First-principles data

Crystal	System	Method	Remark	Initial-state Ga 1s binding energy relative to the average for gallium in the defect-free film [eV]	Initial-state contribution to the Ga 1s binding energy shift, referenced to the same atom with no defect present [eV]
amorphous In-Ga mixed oxide with a molar In-to-Ga ratio of 1:5	Ga atom (bonded to 6 O; 3.74 Å from the defect) at interstitial H (charge -1; as H on metal; nearest metals Ga at 1.7 Å, In at 1.8 Å, Ga at 2.3 Å, In at 2.8 Å and Ga at 3.6 Å)	r2SCAN meta-GGA	not checked against measurements; a learned potential made the glass; usually not the lowest form at this charge; without the cell's charged background, about 0.2 eV higher per unit of positive charge; with the core hole its sign may differ	-0.64	0.03
amorphous Ga-Zn mixed oxide with a molar Ga-to-Zn ratio of 2:1	Ga atom (neighbours O at 1.83, 1.83, 1.85 and 1.89 Å; nearest metal Ga at 2.85 Å; 3.35 Å from the defect) at interstitial H (charge +1; as a hydroxyl; nearest metals Zn at 2.4 Å, Ga at 2.5 Å, Ga at 2.8 Å, Ga at 2.8 Å and Ga at 2.9 Å)	r2SCAN meta-GGA	not checked against measurements; a learned potential made the glass; includes a lasting rearrangement of the glass; without the cell's charged background, about 0.2 eV higher per unit of positive charge; with the core hole its sign may differ	0.30	0.35
amorphous 1:1:2 indium-gallium-zinc oxide	Ga atom (with a share of the trapped electrons; neighbours O at 1.88, 1.89 and 1.90 Å; nearest metal In at 2.67 Å; 1.61 Å from the defect) at an O vacancy (charge 0; the missing O was bonded to 1 In, 1 Ga and 2 Zn; nearest metals Ga at 1.6 Å, In at 1.6 Å, Zn at 2.7 Å, Zn at 2.9 Å and Ga at 3.1 Å)	r2SCAN meta-GGA	not checked against measurements; a learned potential made the glass; with the core hole its sign may differ	0.12	0.11
amorphous Ga-Zn mixed oxide with a molar Ga-to-Zn ratio of 1:5	Ga atom (bonded to 4 O; 3.14 Å from the defect) at an O vacancy (charge +2; the missing O was bonded to 1 Ga and 2 Zn; nearest metals Zn at 2.0 Å, Zn at 2.7 Å, Ga at 2.7 Å, Zn at 2.8 Å and Zn at 3.0 Å)	r2SCAN meta-GGA	not checked against measurements; a learned potential made the glass; includes a lasting rearrangement of the glass; without the cell's charged background, about 0.2 eV higher per unit of positive charge; with the core hole its sign may differ	-0.26	0.30